Calculations on Ca4Se3 (R-3m) (biaxial ε∥ = +1.5%, (11-20) plane) with r²SCAN yield a density of states within about 0.2 eV of the Fermi level of 0.143 states/eV per atom, an energy relative to the unstrained cell of 3.221 meV/atom and a mean in-plane stress, positive in tension of 1.234 GPa. With GGA-PBEsol, we obtain for CdPbSeTe (P4/nmm) (keeping the CdHgSeTe lattice) a density of states within about 0.2 eV of the Fermi level of 0.249 states/eV per atom. Calculations on Au2Ag2Ga (P4/mbm) with optB88-vdW yield a density of states within about 0.2 eV of the Fermi level of 0.303 states/eV per atom. With rev-vdW-DF2, we obtain for gallium antimonide (I-4m2) a density of states within about 0.2 eV of the Fermi level of 0.420 states/eV per atom, a mean Fermi velocity of 11.34 10⁵ m/s and an energy relative to the wurtzite structure of 151.1 meV/atom. Calculations on TiNbAs (P4/nmm) with optB88-vdW yield a density of states within about 0.2 eV of the Fermi level of 0.650 states/eV per atom. Calculations on Co3Si (Cmcm) with SOGGA11 yield a density of states within about 0.2 eV of the Fermi level of 0.809 states/eV per atom, a spin polarisation near the Fermi level of -36.37 % and a largest spin moment on one atom of 1.575 μB. Calculations on NbNi (Pmma) (uniaxial strain ∥ [001]: +2.4%) with SCAN yield a density of states within about 0.2 eV of the Fermi level of 1.001 states/eV per atom and a mean Fermi velocity of 3.100 10⁵ m/s. With LDA, we obtain for TiCuGa2 (Cmcm) (keeping the ScCuGa2 lattice) a density of states within about 0.2 eV of the Fermi level of 0.730 states/eV per atom. Calculations on Sc3Pd2Sn4 (P-6) with LAK yield a density of states within about 0.2 eV of the Fermi level of 0.642 states/eV per atom. Calculations on SrScNi2Ga2 (P-3m1) with r2SCAN+rVV10 yield a density of states within about 0.2 eV of the Fermi level of 0.799 states/eV per atom. With OFR2, we obtain for Ge2TeSe6 (C2/m) (biaxial ε∥ = +0.8%, (010) plane) a density of states within about 0.2 eV of the Fermi level of 0.155 states/eV per atom. Calculations on ruthenium monosilicide (P4/nmm) with HSE06 yield a density of states within about 0.2 eV of the Fermi level of 0.293 states/eV per atom and a mean Fermi velocity of 6.197 10⁵ m/s. Calculations on Sn3Se4Te2 (P3m1) with r2SCAN+D3(BJ) yield a density of states within about 0.2 eV of the Fermi level of 0.470 states/eV per atom. With LDA, we obtain for Ni2Te3 (R-3m) (P = 4.5 GPa) a density of states within about 0.2 eV of the Fermi level of 0.550 states/eV per atom. With r²SCAN, we obtain for CrFePt6 (P4/mmm) a density of states within about 0.2 eV of the Fermi level of 0.954 states/eV per atom, a spin polarisation near the Fermi level of 43.92 % and a largest spin moment on one atom of 3.674 μB. With GGA-PBEsol, we obtain for Ba2Sr2Zn (I4/mmm) (uniaxial strain ∥ [100]: +1.5%) a density of states within about 0.2 eV of the Fermi level of 1.156 states/eV per atom, an energy relative to the unstrained cell of 0.628 meV/atom and a uniaxial stress, positive in tension of 0.387 GPa.